triclinic Y3RhGe3 (#2), As_Ge center (next to 1 Ge, 3 Rh and 5 Y), substituted fraction x = 1/12 by PET-OMat-S (machine-learned potential) → substitution energy -0.28 eV
MoRuCoAl9 (R3), Ni substituting for Co, 1 in 4 by r2SCAN (remark: doubtful: the cells may differ in a second way, such as a distortion that only some of them made, so their differences needn't come from the stated change) → substitution energy -0.63 eV
orthorhombic Hf3Ru4Ge (#47), As_Ge center, substituted fraction x = 1/4 by r2SCAN → substitution energy 0.72 eV
monoclinic CaAl2O4 (#11), H_O center (site 3 of 4), substituted fraction x = 1/16 by r2SCAN → substitution energy 7.66 eV
orthorhombic Ba5Pt2In (#69), Ge_In center, substituted fraction x = 1/4 by PET-OMAD-S (machine-learned potential) → substitution energy -0.28 eV
tetragonal TiNb2Ga4 (#139), substitutional vanadium impurity at the titanium site, substituted fraction x = 1/4 by PET-OMat-S (machine-learned potential) → substitution energy 1.32 eV
stannite Cu2HgGeS4, O_S center, substituted fraction x = 1/16 by r2SCAN → substitution energy -0.59 eV
trirutile NiTa2O6, substitutional vanadium impurity at the nickel site, substituted fraction x = 1/4 by r²SCAN+rVV10 → substitution energy -2.47 eV
trigonal W3MoS5Te3 (#156), Sb_W center (site 1 of 3), substituted fraction x = 1/9 by optB88-vdW (remark: doubtful: it includes the strain energy of another functional's geometry) → substitution energy 4.07 eV
2H-MoTe2 (#194), Lu_Mo center, substituted fraction x = 1/8 by rVV10 → substitution energy -0.36 eV
trigonal Pd13Al9 (#164), Zn_Al center (site 1 of 3), substituted fraction x = 1/18 by PET-OMat-S (machine-learned potential) → substitution energy 0.61 eV
monoclinic Pt3Si (#12), Au_Si center, substituted fraction x = 1/8 by SevenNet-l3i5 (machine-learned potential) → substitution energy 2.74 eV
L12 VIr3, W_V center, substituted fraction x = 1/8 by PBEsol → substitution energy 0.68 eV
rhombohedral La6Rh2CoAu (#146), Pd_Rh center (next to 1 Au and 6 La), substituted fraction x = 1/8 by PET-OMat-S (machine-learned potential) → substitution energy 0.10 eV
FeSi-type CoSi, W_Co center, substituted fraction x = 1/16 by LDA (remark: doubtful: it includes the strain energy of another functional's geometry) → substitution energy 2.83 eV
cubic PtAg3 (#221), Re_Ag center, substituted fraction x = 1/24 by r²SCAN+SOC → substitution energy 1.97 eV